Calculated properties

[GGA-PBEsol] ScRu3C (Pm-3m): density = 9.12 g/cm³, states at Fermi level = 0.65 per eV per atom
[r²SCAN] BaAl2Se4 (Cccm): density = 4.11 g/cm³, energy above competing phases = -64 meV/atom, cohesive energy = 4.29 eV/atom [observed: BaAl2Se4 (P4/nnc): density = 4.18 g/cm³ (directly measured density)]